Compound; Space group; Case; Functional; Remark; Result
orthorhombic YTaN₂O; Pnma; (100) surface, 11.4 Å slab; HISS+SOC; -; IP 6.5 eV
tetragonal YMn₂B₂; I4/mmm; (100) surface, 3.4 Å slab; DFT (LDA); -; work function Φ 2.7 eV
tetragonal SrIrCoSi₂; I4̄m2; manganese substituting for cobalt (MnCo), sublattice concentration 1/5; DFT (r2SCAN); -; "density of states within about 0.4 eV of the Fermi energy 0.376 states/eV per atom; spin polarization near E_F -10.87 %; net spin magnetization integrated over the cell 2.057 Bohr magnetons; maximum local spin moment 3.155 Bohr magnetons"
cubic Fr₂TlAlF₆; Fm3̄m; zinc substituting for aluminum (ZnAl), sublattice concentration 1/4; r²SCAN+D3(BJ); doubtful; "net spin magnetization integrated over the cell 0.250 Bohr magnetons; maximum local spin moment 0.029 Bohr magnetons"
rhombohedral Y₃Pd₂; R3̄; hafnium substituting for yttrium (HfY) (10-fold site), sublattice concentration 1/18; DFT (PBEsol); -; density of states within about 0.4 eV of the Fermi energy 1.007 states/eV per atom
MoRu4Co; P-6m2; (11-20) surface, 4.0 Å film; DFT (PBEsol); -; specific surface energy 3.2 J/m²
tetragonal MgAg₂SnS₄; P4̄2m; arsenic substituting for sulfur (AsS), sublattice concentration 1/16; DFT (PBEsol); doubtful: the moment doesn't fit the electron count, so bands are partly filled on this k-mesh; "net spin magnetization integrated over the cell 0.824 Bohr magnetons; maximum local spin moment 0.206 Bohr magnetons"
tetragonal Y₃PdCu₂; P4/mmm; (101) surface, 9.8 Å slab; hybrid DFT (HSE06); -; calculated bandgap energy 0.0 eV
monoclinic YAgS₂; C2; (100) surface, 6.6 Å slab; HISS; -; electron affinity χ 3.2 eV
tetragonal RbSrSb; P4/nmm; -; PBEsol+D3(BJ); doubtful; hole effective mass m_h* harmonically averaged over directions 0.912 mₑ
tetragonal Ag₄Cu; P4/nmm; (100) surface, 5.7 Å slab; HSE12; doubtful: the cells may differ in a second way, such as a distortion that only some of them made, so their differences needn't come from the stated change; work function Φ 4.2 eV
BeZnS2; Cm; -; r²SCAN+D4; -; cell volume per atom 17 Å³/atom
orthorhombic In₄Al₃As₇; Imm2; sulfur substituting for arsenic (SAs) (next to 3 Al and 1 In), sublattice concentration 1/14; SOGGA; -; substitution energy E_sub 0.0 eV
hexagonal NaBeP; P6̄m2; (112̄0) surface, 14.6 Å slab; DFT (r2SCAN); -; IP 4.1 eV
rhombohedral BaPt₃; R3̄m; (112̄0) surface, 9.1 Å slab; HSEsol+SOC; doubtful: it includes the strain energy of another functional's geometry; specific surface energy 1.4 J/m²
orthorhombic ordered Sr₀.₃₇₅Ca₀.₆₂₅; Cmmm; -; DFT (PBEsol); -; formation energy 0.0 eV/atom
trigonal BaLaPd₂Sb₂; P3̄m1; -; MACE-MPA-0 (machine-learned potential); -; "Voigt–Reuss–Hill shear modulus 24.79 GPa; Young's modulus E in the Hill approximation 65.17 GPa; elastic modulus C11 114.5 GPa; elastic modulus C12 64.32 GPa; elastic modulus C13 38.57 GPa; elastic modulus C33 59.95 GPa"
tetragonal Pt₃Ni₂Au; P4/mmm; (110) surface, 7.7 Å slab; DFT (PBEsol); -; "mean nearest-neighbour distance 2.580 Å; slab thickness between the outermost nuclei 6.157 Å; minimum nearest-neighbour distance 2.512 Å"
Mg4SnSb; P4/mmm; (101) surface, 3.9 Å film; hybrid DFT (HSE06); -; calculated bandgap energy 0.0 eV
MnCu2TeO6; R3; neutral Cu vacancy (3-fold site), 40-atom cell, from the pure elements; N12; doubtful: it includes the strain energy of another functional's geometry; E_form -2.5 eV
tetragonal Cs₄RhO₄; I4/m; (100) surface, 17.2 Å slab; WC; not the ground state; IP 1.1 eV
Ba3As2S8; P-3m1; -; PBEsol+D3(BJ); -; cell volume per atom 25 Å³/atom
Mg2Si; Pnma; Sn substituting for Si, 1 in 16; MACE-MPA-0 (machine-learned potential); -; substitution energy E_sub -0.2 eV
rhombohedral Pt₃Cu₂; R3̄m; -; DFT (PBEsol); -; formation energy -0.1 eV/atom
TiCoPtGa; -; (100)-cut slab, thickness: approx. 10 Å; hybrid DFT (HSE06); -; work function Φ 4.3 eV
Rb2LiCrI6; P-3m1; (10-10) surface, 20.5 Å film; DFT (PBEsol); -; specific surface energy 0.1 J/m²
hexagonal GdCuCd; P6̄2m; -; CHGNet 0.3.0 (machine-learned potential); -; cell volume per atom 21 Å³/atom
Ru3Pt2Ag; Cm; (010) surface, 8.1 Å film; hybrid DFT (HSE06); -; calculated bandgap energy 0.0 eV
monoclinic Sb₄Sc₃BiSe₆Te₆; Pm; -; r²SCAN+D3(BJ); -; "density 5.987 g/cc; mean nearest-neighbour distance 2.847 Å; unit-cell edge length a 7.117 Å; lattice parameter b 4.093 Å; lattice parameter c 19.85 Å; β (conventional cell) 96.74 degrees"
rhombohedral Pd₃Tl₂Se₂; R3̄m; tellurium substituting for selenium (TeSe), sublattice concentration 1/8; DFT (r2SCAN); -; substitution energy E_sub 0.3 eV
alpha-cristobalite SiO2; P41212; -; DFT (r2SCAN); -; median ħω of optical transitions 14.33 eV
NbCr2Mn3Ru6; C2/m; -; hybrid DFT (HSE06); -; net spin moment 1.3 μB per atom